{"compound": "MoPa2CoO8", "space_group": "I-4", "method": "HSE06", "theoretical least direct gap [eV]": 3.00}
{"compound": "ScMgZn2", "space_group": "Fm-3m", "method": "r2SCAN", "formation energy [eV/atom]": -0.3}
{"compound": "Rb2Np3O14Te2", "space_group": "P-1", "method": "r2SCAN", "nearest neighbours (Np–O) [Å]": 1.78, "nearest neighbours (Te–O) [Å]": 1.87, "nearest neighbours (Rb–O) [Å]": 2.88}
{"compound": "Ti5MnRh4", "space_group": "P4/mmm", "method": "r2SCAN", "mean Bader basin volume (Ti) [Å³]": 9.6, "mean Bader basin volume (Mn) [Å³]": 15.9, "mean Bader basin volume (Rh) [Å³]": 20.0}
{"compound": "CdLiCsO2", "space_group": "C2/m", "method": "r²SCAN shifted to the HSE06 gap", "onset of direct absorption at 1 per μm [eV]": 3.01, "theoretical onset above band gap [eV]": 0.11, "onset of direct absorption at 10 per μm [eV]": 3.94, "direct absorption at 589 nm [per μm]": 0.00, "efficiency of an ideal solar cell 0.5 μm thick by direct absorption [%]": 4.3}
{"compound": "NdPr2Na3Se6", "space_group": "C2/m", "method": "r²SCAN+rVV10", "hole mass (normal to the ab plane) [m_e]": 0.60, "hole mass (along a) [m_e]": 1.8, "hole mass (along b) [m_e]": 1.8}
{"compound": "MoYNa2F8", "space_group": "P2/m", "method": "r²SCAN+U", "distance to the next valence band of its spin [eV]": 0.42}
{"compound": "Ag6SeS2", "space_group": "C2/m", "method": "r2SCAN", "remark": "elastically unstable", "elastic constant (C44) [GPa]": 6.6, "elastic constant (C55) [GPa]": 12.5, "elastic constant (C66) [GPa]": 0.1, "elastic constant (C15) [GPa]": 9.4, "elastic constant (C25) [GPa]": 8.2, "elastic constant (C35) [GPa]": 13.6}
{"compound": "Ba3Sr2Au2", "space_group": "C2/m", "method": "r2SCAN", "mean Bader basin volume (Ba) [Å³]": 39.7, "mean Bader basin volume (Sr) [Å³]": 42.6, "mean Bader basin volume (Au) [Å³]": 52.0}
{"compound": "lithium sodium carbonate", "space_group": "P-62m", "method": "r2SCAN", "nearest neighbours (C–O) [Å]": 1.29, "nearest neighbours (Li–O) [Å]": 1.91, "nearest neighbours (Na–O) [Å]": 2.39}
{"compound": "Co4DyBaO7", "space_group": "Cmc21", "method": "r²SCAN+U", "electrons per atom (filled shells, O 2p)": 5.2, "band centre from the valence band top (filled shells, O 2p) [eV]": -3.23}
{"compound": "Mn3Ni2O8", "space_group": "Pmn21", "method": "r²SCAN+U", "formation energy [eV/atom]": -1.7}
{"compound": "Hf4GeP7", "space_group": "Pm", "method": "r2SCAN", "band centre from the Fermi level (filled shells, P 3p) [eV]": -3.76}
{"compound": "CsCrAs2O7", "space_group": "P21/c", "method": "r²SCAN+U", "field gradient Vzz (Cs) [×10²¹ V/m²]": -7.79, "field gradient's asymmetry (Cs)": 0.71, "quadrupole coupling size (Cs) [MHz]": 0.646, "highest NQR line (Cs) [MHz]": 0.131, "field gradient Vzz (Cr) [×10²¹ V/m²]": -0.70, "field gradient's asymmetry (Cr)": 0.57}
{"compound": "vanadium dioxyfluoride", "space_group": "P31", "method": "r2SCAN", "energy above hull [meV/atom]": 16, "cohesive energy [eV/atom]": 5.43, "density [g/cm³]": 3.46}
{"compound": "Pb3Se2S", "space_group": "Immm", "method": "HSE06", "theoretical band gap [eV]": 0.7}